CdSbP (space group C2) (+1.5% uniaxial strain along [100]) was studied in GGA-PBEsol (remark: without LO-TO splitting), where its top zone-centre optical mode equals 416 1/cm.